Calculated properties

Task: estimate the PBEsol result for wurtzite Al<sub>0.75</sub>Sc<sub>0.25</sub>N with 4.17% Zn and 4.17% Zr on the cation sublattice (fully relaxed, single Al<sub>32</sub>Sc<sub>12</sub>Zr<sub>2</sub>Zn<sub>2</sub>N<sub>48</sub> SQS).
Answer: longitudinal sound speed along c at open circuit 8.45 km/s

Q: What does r2SCAN give for the (Ge<sub>Zr</sub>–Va<sub>O</sub>) defect complex in monoclinic ZrO<sub>2</sub> (-2 charge state, on the oxygen site with 3 zirconium neighbors between 2.05 and 2.16 Å) (remark: such values missed their lab check)?
A: The initial-state O 1s binding-energy shift from the perfect crystal (one atom 2.2 Å from the defect's centre) is -0.09 eV, the initial-state O 1s binding-energy shift from the perfect crystal (one atom 2.3 Å from the defect's centre) is -0.37 eV, the initial-state O 1s binding-energy shift from the perfect crystal (one atom 2.9 Å from the defect's centre, the 3rd highest in value of 3 sorts there) is -0.86 eV, the initial-state O 1s binding-energy shift from the perfect crystal (one atom 2.9 Å from the defect's centre, the 2nd highest in value of 3 sorts there) is -0.68 eV, the initial-state O 1s binding-energy shift from the perfect crystal (one atom 2.9 Å from the defect's centre, the highest in value of 3 sorts there) is -0.15 eV and the initial-state O 1s binding-energy shift from the perfect crystal (one atom 3.0 Å from the defect's centre) is -0.17 eV.

Task: estimate the LDA result for monoclinic (P21/c) HfO2 with Ce on 6.25% of the cation sites (clamped to the polar phase's (001) plane at -3% biaxial strain, in its own lowest orientation, one quasi-random Hf30Ce2O64 cell) (remark: not checked against measurements).
Answer: shortest edge of the pseudocubic cell 4.856 Å, middle edge of the pseudocubic cell 5.044 Å and longest edge of the pseudocubic cell 5.370 Å

Q: What does r2SCAN+rVV10 give for a surface O atom (bonded to 2 Ti, and to Hf of the adsorbate; level with the adsorbate-free surface's top heavy atom; one of 2 alike) beside the adsorbed product of the step HfCl3* → HfCl2* + Cl* (earlier: HfCl4 dissociates at its bond to Cl) on clean anatase TiO<sub>2</sub>(101) (adsorbed at an areal density of 0.86/nm²) (remark: the product may have lower forms)?
A: The shortest bond length O-Ti is 1.91 Å, the longest bond length O-Ti is 2.05 Å and the bond length O-Hf (to the adsorbate) is 2.03 Å.

Q: What does ωB97M-V//ωB97X-D3(BJ) give for the post-reactive complex for TiI4 + Al(C2H5)3 → Ti(C2H5)I3 + Al(C2H5)2I (ligand exchange, gas phase) (spin-zero state) (remark: not checked against measurements)?
A: The enthalpy at 298 K relative to the separated reactants is -94.4 kJ/mol.

Q: What does r2SCAN give for an O atom (bonded to 2 In, 1 Ga and 1 Zn; 3.87 Å from the defect) at an O vacancy holding one H (charge +1; as H on metal; the missing O was bonded to 3 In and 1 Ga; nearest metals Ga at 1.9 Å, In at 2.2 Å, In at 2.4 Å, In at 2.5 Å and Ga at 3.4 Å) in amorphous In-Ga-Zn-O (In:Ga:Zn = 2:1:2) (remark: not checked against measurements; a learned potential made the glass; without the cell's charged background, about 0.2 eV higher per unit of positive charge; with the core hole its sign may differ)?
A: The initial-state O 1s binding-energy shift (relative to its element's mean in the defect-free film) is 0.60 eV and the initial-state O 1s binding-energy shift (relative to the same atom without the defect) is 0.14 eV.

Task: estimate the HSE06 result for a F<sub>O</sub> center in WO<sub>3</sub> (P2<sub>1</sub>/c) (Wyckoff 4e, CN = 2 (W), ⟨d⟩ = 1.91 Å, μ = μ(pure element) for each species) (remark: not checked against measurements).
Answer: formation energy with Fermi level in mid gap -2.27 eV, most stable charge with Fermi level in mid gap 1 e, formation energy with Fermi level at valence band top (charge +1) -3.82 eV and formation energy with Fermi level at valence band top (charge 0) -0.93 eV

Q: What does PBEsol on rescaled r2SCAN geometries give for a freestanding (100) thin film (t = 0.19 nm) of Rh (Fm-3m) (1-atom-thick layer) (remark: not checked against measurements)?
A: The excess energy over the bulk crystal (0 K) is 2.674 eV/atom and the excess energy per nominal surface area (0 K) is 3.00 J/m².

Task: estimate the rev-vdW-DF2//r2SCAN+rVV10 result for the reaction N-H* + MoCl5 → N-MoCl4* + HCl at a full inhibitor layer of benzoic acid (bound by PhCOOH + NH2* → C7H5O2* + NH3; 4.3 per nm²) on amorphous Si<sub>3</sub>N<sub>4</sub> surface with 4.3 NH<sub>2</sub> nm⁻² and 4.3 NH nm⁻² (simulation cell cross-section 1.16 nm²) (remark: not checked against measurements; its edge-sharing tetrahedra may be unusually reactive; one patch of a glass that a learned potential made; the slab has a lower form).
Answer: reaction energy (from the separated reactants to the separated products) 2.01 eV

Q: What does LAK on r2SCAN geometries give for an O atom (bonded to 2 In and 2 Ga; 3.01 Å from the defect) at an O vacancy (charge 0; the missing O was bonded to 2 In and 2 Zn; nearest metals In at 1.3 Å, In at 1.8 Å, Zn at 2.3 Å, Zn at 2.7 Å and Ga at 3.5 Å) in amorphous In-Ga-Zn-O (In:Ga:Zn = 2:1:1) (remark: such values missed their lab check; a learned potential made the glass; includes a lasting rearrangement of the glass; the sign means little, as η is near 1)?
A: The quadrupole coupling C_Q of ¹⁷O is 2.21 MHz.

Task: estimate the rev-vdW-DF2 result for solid Hf(C6H10NO2)2(OtBu)2 (C6H10NO2 has SMILES CC([O-])=CC(=O)N(C)C) (hypothetical C2/c molecular crystal with 2 formula units in the primitive cell, packing taken from the Ti analog).
Answer: mean Hf-O bond length 2.075 Å, shortest intermolecular H-H contact 2.27 Å, shortest intermolecular O-C contact 3.19 Å, shortest intermolecular C-H contact 2.96 Å and shortest intermolecular Hf-C contact 4.04 Å

Task: estimate the r2SCAN + a Boltzmann size-effect model result for W (Im-3m) ((110) top surface, current along [1-11], single crystal with fully diffuse surfaces).
Answer: thin-film resistivity at 295 K (5 nm thick) 9.60 μΩ cm, thin-film resistivity at 295 K (10 nm thick) 7.59 μΩ cm and thin-film resistivity at 295 K (20 nm thick) 6.37 μΩ cm

Q: What does r2SCAN give for an O atom (neighbours Ga at 1.87 Å (which has 3 O), Ga at 1.87 Å (4 O), Zn at 1.93 Å (4 O); 3.17 Å from the defect) at an O vacancy (charge +1; the missing O was bonded to 1 In, 1 Ga and 1 Zn; nearest metals Ga at 1.9 Å, Zn at 2.5 Å, In at 2.6 Å, In at 3.1 Å and Ga at 3.4 Å) in amorphous In-Ga-Zn-O (In:Ga:Zn = 3:2:1) (remark: not checked against measurements; a learned potential made the glass; it may ionize in a larger cell; this form is never the stable one in HSE06)?
A: The isotropic ¹⁷O hyperfine coupling is -56.6 MHz, the principal ¹⁷O hyperfine value (smallest in size) is -47.7 MHz, the principal ¹⁷O hyperfine value (middle in size) is -48.0 MHz and the principal ¹⁷O hyperfine value (largest in size) is -73.9 MHz.

Task: estimate the PBEsol ΔSCF on r2SCAN geometries result for the (Mg<sub>C</sub>–H<sub>i</sub>) defect complex in C (Fd-3m) (charge -1, atom: C with 3 C at 1.46 to 1.53 Å and 1 Mg at 1.78 Å, 1.8 Å from the defect) (remark: such values missed their lab check).
Answer: core-level C 1s binding-energy shift (relative to the perfect crystal) -3.74 eV

Q: What does ωB97X-D3(BJ) give for the gas-phase reaction of Co(CO)<sub>3</sub> with H<sub>2</sub>O giving the oxidative-addition product CoH(OH)(CO)<sub>3</sub>?
A: The reaction entropy at 298 K and 1 bar is -131.3 J/(mol K) and the zero-point contribution to the reaction enthalpy is 2.1 kJ/mol.

Q: What does HSE06 on r2SCAN+rVV10 geometries give for a vacuum-separated Hf<sub>0.5</sub>Zr<sub>0.5</sub>O<sub>2</sub> (100) slab containing 6 cation layers and constructed from the monoclinic structure (space group P21/c) (Hf and Zr planes interleaved one by one, -1.5% applied biaxial strain, both faces bare) (remark: not checked against measurements; the k-mesh can miss a band edge)?
A: The ionisation energy (mean of both faces) is 8.26 eV, the electron affinity (mean of both faces) is 3.04 eV and the calculated band gap (counting any surface states) is 5.21 eV.

Task: estimate the DLPNO-CCSD(T)/CBS//B3LYP-D4 plus ωB97M-V/SMD solvation result for H<sub>2</sub>O + Si(GeH<sub>3</sub>)(OSiH<sub>3</sub>)<sub>3</sub> → Si(OH)(OSiH<sub>3</sub>)<sub>3</sub> + GeH<sub>4</sub> (in water) (solutes in molecular (undissociated) form, 1 M in pure water, implicit solvation only) (remark: checked against only a few measurements).
Answer: Gibbs energy of reaction at 25 °C -107.8 kJ/mol

Task: estimate the LAK with a full core hole on r2SCAN geometries result for an O atom (neighbours Ga at 1.92 Å (which has 5 O), In at 2.12 Å (5 O), In at 2.22 Å (5 O), In at 2.43 Å (6 O)) in amorphous In-Ga-Zn-O (In:Ga:Zn = 10:1:1) (defect-free, melt-quenched sample 2, broadened by 1 eV, energy scale aligned to the experimental peak of ZnO) (remark: such values missed their lab check; a learned potential made the glass).
Answer: onset of the O K-edge absorption (where the cross-section reaches 0.25 Mb) 531.98 eV, centroid of the O K-edge absorption (over 528 to 548 eV) 538.10 eV, peak energy of the O K-edge absorption (1st of 2 peaks) 534.7 eV and peak energy of the O K-edge absorption (2nd of 2 peaks) 538.3 eV

Task: estimate the r2SCAN+rVV10 result for Ni/1H-WS<sub>2</sub> free-standing monolayer with two adjacent top-face S monovacancies (one Ni atom) (adsorbed from above, 79-atom sheet supercell).
Answer: highest filled level relative to the vacuum (on the atom's side) -5.67 eV and lowest empty level relative to the vacuum (on the atom's side) -4.45 eV

Task: estimate the HSE06-D3(BJ)//r2SCAN+rVV10 result for the etch step (*O)(*Si)(*SiH)SiH + HCl(g) → (*Si)(*SiH)SiHCl + *OH (HCl breaking the Si-O back bond; O inserted in one of its back bonds) on Si(100)-(2×1):H with one H per dimer atom (supercell cross-section 1.18 nm²) (remark: not checked against measurements).
Answer: adsorption energy before reaction (negative if bound) -0.34 eV and reaction energy (from the separated reactants to the product) 0.46 eV

Task: estimate the r2SCAN+rVV10 with PBEsol's Born charges and ε∞ result for rutile-structured TiO<sub>2</sub> with 2 gadolinium substituted for titanium and 1 missing oxygen atom per 16 formula units (lowest in energy of the configurations sampled, zero-stress P1 structure, undistorted rutile axes a ≤ b, monodomain at 0 K with strain held fixed) (remark: this method missed its lab check; the rutile cell is partly reconstructed; the rutile cell can't hold a distortion that may lower it; the cell is polar, so this may be a frozen ferroelectric's response; undoped rutile TiO2 comes out much too soft).
Answer: mean static permittivity 80.9, static permittivity along a 70.8, static permittivity along b 61.8 and static permittivity along c 110

Task: estimate the harmonic transition-state theory on r2SCAN+rVV10//rev-vdW-DF2 result for TaCl<sub>5</sub>* + H* → TaCl<sub>4</sub>* + HCl* on the N-terminated ε-TaN(10-11) surface (remark: the same calculation in rev-vdW-DF2 missed its lab check on barriers; a much lower path may exist; probably too high; only an estimate, as no saddle converged; a reactant or product has no intact minimum).
Answer: log10 of the forward rate constant in s⁻¹ (200 °C, per site at unit coverages) -11.0, log10 of the forward rate constant in s⁻¹ (300 °C, per site at unit coverages) -6.6 and log10 of the forward rate constant in s⁻¹ (400 °C, per site at unit coverages) -3.4

Task: estimate the r2SCAN result for HfSi<sub>2</sub> (Cmcm) (C49 structure, axes c < a < b).
Answer: Bader charge of Hf (on the site beside 10 Si) 1.41 e and Bader charge of Si (on the site beside 4 Si and 4 Hf) -0.55 e

Task: estimate the HSE06 result for wurtzite GaN with 33.3% Sc on the cation sublattice (stress-free, Ga<sub>32</sub>Sc<sub>16</sub>N<sub>48</sub> SQS supercell, one configuration, monodomain) (remark: not checked against measurements).
Answer: elastic constant C11 292 GPa, elastic constant C12 139 GPa, elastic constant C13 122 GPa, elastic constant C33 239 GPa and elastic constant C44 81 GPa